Simulation summary

amorphous nickel-boron-phosphorus (48 at.% Ni, 29 at.% B and 23 at.% P) by r²SCAN (remark: a learned potential made the glass) → ⟨CN⟩ 8.930, mean bond length 2.267 Å
amorphous antimony-selenium-sulfur (25 at.% Sb, 44 at.% Se and 31 at.% S) by r2SCAN+rVV10 → ⟨CN⟩ 2.305, formation energy relative to the pure elements -0.083 eV atom⁻¹
amorphous antimony-selenium-sulfur (11 at.% Sb, 16 at.% Se and 73 at.% S) by r2SCAN+rVV10 → ⟨CN⟩ 2.115, formation energy relative to the pure elements 0.009 eV atom⁻¹
amorphous Sb20As13Se67 by a learned potential (remark: the network and its density may be an artifact of the potential) → ⟨r⟩ 2.433